Computed values

Compound; Symmetry; Case; Theory; Remark; Result
ScBrI2; C2/m; -; r²SCAN+D3(BJ); -; calculated band gap E_g 1.6 eV
MgGeP2O8; No. 12; ε_[001] = -1%, uniaxial; GGA-PBEsol; -; static k value 9
AuAlS2; No. 49; -; rev-vdW-DF2; -; B_0 27 GPa
FrLaO2; No. 194; -; HSE; doubtful; hole effective mass (harmonic mean over directions) 1.139 m0